DFT results

compound & space group & system & method & remark & surface energy [J/m2] \\
\hline
RhCaSiN & P4/nmm & (100) slab, film thickness 7.7 Å & HISS+SOC & doubtful: it includes the strain energy of another functional's geometry & 1.5 \\
TaNbWMo & P4mm & (110) surface, 9.0 Å film & LDA & doubtful: it includes the strain energy of another functional's geometry & 3.1 \\
BaSrW2O8 & I-4m2 & (100) surface, 7.8 Å film & r2SCAN+rVV10 & doubtful: it includes the strain energy of another functional's geometry & 0.4 \\
ZnCdMgSe3 & P63mc & (10-10) slab, film thickness 10.8 Å & r²SCAN & - & 0.4 \\
Cu5Ni & C2/m & (100) slab, film thickness 15.0 Å & MACE-MPA-0 (machine-learned potential) & - & 1.6 \\
Ga4Rh5Ti & P4/mmm & (110) slab, film thickness 6.2 Å & r2SCAN+SOC & doubtful: it includes the strain energy of another functional's geometry & 1.6 \\
Zr2HfN & Immm & (010) slab, film thickness 10.9 Å & r²SCAN & - & 1.8 \\
CuNi2Ti & Pmmn & (100) slab, film thickness 4.2 Å & HSE12s & doubtful: it includes the strain energy of another functional's geometry & 2.0 \\
VTe4 & P4/mcc & (100) surface, 6.4 Å film & HISS+SOC & doubtful: it includes the strain energy of another functional's geometry & 0.1 \\
InGaAsSb & Cm & (010) surface, 6.5 Å film & LDA & doubtful: it includes the strain energy of another functional's geometry & 0.6 \\
Mn2ZnGa & Fm-3m & (110) surface, 8.3 Å film & r²SCAN & - & 1.3 \\
Al2CuSe3I & Cm & (010) slab, film thickness 9.7 Å & r2SCAN+D3(BJ)-ATM & - & 0.6 \\
SrMg2Y & P4/mmm & (110) surface, 8.4 Å film & r²SCAN & - & 0.7 \\
Cd5S3SeTe & Imm2 & (100) slab, film thickness 4.3 Å & HSE06 & - & 0.3 \\
CuPdSrGe2 & I-4m2 & (100) slab, film thickness 4.3 Å & PBEsol & - & 1.0 \\
Ti2CeO6 & P-31m & (11-20) slab, film thickness 10.1 Å & HSE06 & - & 1.0 \\
CuNi & C2/m & (001) slab, film thickness 12.7 Å & EAM (force field) & - & 1.7 \\
perovskite InBiO3 & Pna21 & (100) slab, film thickness 8.9 Å & PBEsol+D3 & doubtful: it includes the strain energy of another functional's geometry & 1.3 \\
AgZrHf & P4/mmm & (110) slab, film thickness 9.0 Å & PET-MAD-S 1.6 (machine-learned potential) & - & 1.9 \\
ZrSc2N3 & P-3m1 & (11-20) slab, film thickness 9.5 Å & PET-MAD-S 1.6 (machine-learned potential) & - & 3.0 \\
NbHfTiC3 & I4mm & (110) slab, film thickness 6.7 Å & PET-OMAD-S (machine-learned potential) & - & 1.8 \\
Pt8Ag & P-31m & (0001) surface, 13.6 Å film & r2SCAN+SOC & - & 1.6 \\
RhRu & P-3m1 & (10-10) slab, film thickness 9.3 Å & HSE06 & doubtful: it includes the strain energy of another functional's geometry & 2.8 \\
AlB2As3 & I-4m2 & (100) slab, film thickness 5.3 Å & PBEsol & - & 1.1 \\